Simulation summary

When a Zn atom (neighbours O at 1.93, 1.97 and 2.20 Å; H at 1.59 Å; nearest metal Zn at 2.78 Å; 1.59 Å from the defect) at an O vacancy with one H 2.2 Å away (charge -1; as H on metal; the missing O was bonded to 2 In and 1 Zn; the metals nearest to the vacant site are In at 1.6 Å, In at 1.8 Å, Zn at 2.3 Å, In at 3.2 Å and In at 3.3 Å) in amorphous indium-zinc oxide (1:1 In:Zn) is calculated with r2SCAN meta-GGA (remark: not checked against measurements; a learned potential made the glass; the structure isn't a minimum in HSE06; it may ionize in a larger cell; metals trap two of the electrons, and in HSE06 such forms are almost never as stable as charge +1; without the cell's charged background, about 0.2 eV higher per unit of positive charge; with the core hole its sign may differ), the initial-state contribution to the Zn 1s binding energy shift from the average over Zn atoms in the defect-free film is 0.86 eV and the initial-state Zn 1s core-level binding energy shift relative to the same atom in the defect-free structure is 0.76 eV.
When a Zn atom (bonded to 4 O; 2.89 Å from the defect) at interstitial H (charge -1; as a hydroxyl; nearest metals Ga at 2.3 Å, Zn at 2.4 Å, Zn at 2.6 Å, Zn at 2.7 Å and Zn at 2.9 Å) in amorphous Ga-Zn oxide (Ga:Zn = 1:1) is calculated with r2SCAN meta-GGA (remark: not checked against measurements; a learned potential made the glass; metals trap two of the electrons; without the cell's charged background, about 0.2 eV higher per unit of positive charge; with the core hole its sign may differ), the initial-state contribution to the Zn 1s binding energy shift from the average over Zn atoms in the defect-free film is 0.27 eV and the initial-state Zn 1s core-level binding energy shift relative to the same atom in the defect-free structure is 0.21 eV.
When a Zn atom (bonded to 4 O and 1 H; to 6 O without the defect; 1.92 Å from the defect) at an O vacancy holding one H (charge -1; as H on metal; the missing O was bonded to 1 In and 3 Zn; nearest metals Zn at 1.7 Å, Zn at 1.9 Å, In at 2.0 Å, Zn at 2.1 Å and Zn at 3.3 Å) in amorphous oxide with a metal composition of In:Ga:Zn = 3:1:2 is calculated with r2SCAN meta-GGA (remark: not checked against measurements; a learned potential made the glass; it may ionize in a larger cell; metals trap two of the electrons, and in HSE06 such forms are almost never as stable as charge +1; without the cell's charged background, about 0.2 eV higher per unit of positive charge; with the core hole its sign may differ), the initial-state contribution to the Zn 1s binding energy shift from the average over Zn atoms in the defect-free film is 0.29 eV and the initial-state Zn 1s core-level binding energy shift relative to the same atom in the defect-free structure is 0.63 eV.
We ran r2SCAN meta-GGA on a Zn atom (bonded to 4 O; 3.56 Å from the defect) at an O vacancy holding one H (charge -1; as H on metal; the missing O was bonded to 2 In and 1 Ga; nearest metals In at 1.9 Å, Ga at 1.9 Å, In at 2.4 Å, Zn at 2.6 Å and Zn at 3.3 Å) in amorphous oxide with a metal composition of In:Ga:Zn = 2:1:3 (remark: not checked against measurements; a learned potential made the glass; it may ionize in a larger cell; metals trap two of the electrons, and in HSE06 such forms are almost never as stable as charge +1; without the cell's charged background, about 0.2 eV higher per unit of positive charge; with the core hole its sign may differ) and found that its initial-state contribution to the Zn 1s binding energy shift from the average over Zn atoms in the defect-free film is 0.10 eV and its initial-state Zn 1s core-level binding energy shift relative to the same atom in the defect-free structure is -0.03 eV.